cobalt nitride Co$_{8}$N (Fm$\bar{3}$m, cubic), (111) surface plane, 8.2 Å film by r2SCAN → net spin moment 1.5 μ_B/atom
niobium nitride Nb$_{3}$N$_{2}$ (R$\bar{3}$c, rhombohedral), (0001) surface plane, 10.3 Å film by LDA → work function φ 4.7 eV
intermetallic Ba$_{6}$Sr$_{2}$Pd (Fm$\bar{3}$m, cubic) by vdW-DF3-opt1 → theoretical HOMO-LUMO gap 0.000 eV
Sc3RhGaAl2Sn2 (Amm2) by rev-vdW-DF2 → near-Fermi-level density of states (DOS, window half-width ≈ 0.2 eV) 0.333 states/eV per atom
potassium yttrium telluride KYTe$_{2}$ (R$\bar{3}$m, rhombohedral), (10$\bar{1}$0) surface plane, 10.2 Å film by PBEsol → work function φ 3.4 eV
Ti2Mo2Se7Te (Pm) by r²SCAN+rVV10 → near-Fermi-level density of states (DOS, window half-width ≈ 0.4 eV) 0.571 states/eV per atom
SrTiF$_{6}$ (strontium hexafluorotitanate) (R$\bar{3}$m, rhombohedral), (11$\bar{2}$0) surface plane, 7.2 Å film by HISS → theoretical band gap E$_{g}$ 8.1 eV
CdSnO$_{3}$ (cadmium metastannate) (R32, rhombohedral), Ag replacing Cd (AgCd), 1 in 6 by r2SCAN → a-axis length 5.581 angstrom, c-axis lattice parameter 14.44 angstrom, ⟨d⟩ from the doped site to its 6 NNs 2.344 angstrom, ΔV$_{atom}$/V$_{atom}$ -0.116 %
Nb1 Pt1 S3 Te1 (Pm, monoclinic) by r²SCAN+rVV10 → near-Fermi-level density of states (DOS, window half-width ≈ 0.4 eV) 0.364 states/eV per atom
quadruple perovskite LuFe$_{4}$Cu$_{3}$O$_{12}$ by HSE06 (remark: doubtful) → largest local spin magnetic moment μ$_{spin}$ 3.828 Bohr magnetons
intermetallic Ti$_{5}$MnIr$_{6}$ (P2/m, monoclinic), Hf replacing Ti (HfTi) (next to 8 Ir and 4 Ti), 1 in 10 by HSE06 (remark: not the ground state; doubtful: it includes the strain energy of another functional's geometry) → ΔE$_{sub}$ 0.0 eV
intermetallic MnCo$_{2}$ (Cmcm, orthorhombic), (010) surface plane, 6.3 Å film by mBEEF (remark: doubtful: it includes the strain energy of another functional's geometry) → surface energy per unit area 1.9 J m⁻²
anti-B-sesquioxide-type magnesium nitride, neutral Mg-site vacancy (VMg) (site 4 of 5), 45-atom cell by r2SCAN → total spin magnetic moment of the cell 2 Bohr magnetons, largest local spin magnetic moment μ$_{spin}$ 0.452 Bohr magnetons
magnesium zinc oxide Mg$_{3}$Zn$_{4}$O$_{7}$ (Imm2, orthorhombic), neutral Zn-site vacancy (VZn) (site 1 of 2), 28-atom cell by PBEsol → total spin magnetic moment of the cell 1.999 Bohr magnetons, largest local spin magnetic moment μ$_{spin}$ 0.360 Bohr magnetons
Cl1 Cs2 O1 Rb1 (Cmcm, orthorhombic), F replacing O (FO), 1 in 6 by HSE06+SOC (remark: doubtful) → total spin magnetic moment of the cell 1 Bohr magnetons
2H-CuAlO2 (P63/mmc), Te substituting for Al, 1 in 8 by r²SCAN+rVV10 → ΔE$_{sub}$ 11.7 eV